Calculated properties

According to LDA, GaAuTe2 in P3m1 (+2% biaxial strain in the (0001) plane) (remark: doubtful) has a mean magnitude of the group velocity on the Fermi surface of 3.674 10⁵ m/s.